Q: What does r²SCAN give for LiYTiO4 in P4/nmm?
A: The magnetic moment is 0.00 μB/atom.

Q: What does r²SCAN give for LaTh4Sb12 in Im-3?
A: The magnetic moment is 0.00 μB/atom.

Task: estimate the r²SCAN result for Eu2PBr in R-3m.
Answer: magnetic moment 3.50 μB/atom

Q: What does r2SCAN+rVV10 give for Mn2TlAsTe in I4mm?
A: The magnetic moment is 0.00 μB/atom.

Q: What does GGA-PBE give for Ca3Hg in Pnma?
A: The magnetic moment is 0.00 μB/atom.

Q: What does r2SCAN+rVV10 give for Ba4SbI5 in Immm?
A: The magnetic moment is 0.00 μB/atom.

Q: What does r2SCAN+U give for Ca5Mn2O8 in Immm?
A: The magnetic moment is 0.00 μB/atom.

Task: estimate the HSE result for NaCu3Se2 in P2/c.
Answer: magnetic moment 0.00 μB/atom